DFT results

BaSr3IrS6 [R-3c] by PBEsol → Ba4IrS6–Sr4IrS6 mixing energy (R-3c endmembers as reference) 25.39 meV/atom
YGa4ScN6 [C2/m] by HSE06 → volume 10.6 Å³ per atom
Rb2NbCl6 [Fm-3m] by PBEsol → near-Fermi-level density of states (DOS, window half-width ≈ 0.2 eV) 1.067 states/eV per atom
PtSSe [P3m1], Se_i×, 36-atom cell by rev-vdW-DF2 → near-Fermi-level density of states (DOS, window half-width ≈ 0.4 eV) 0.235 states/eV per atom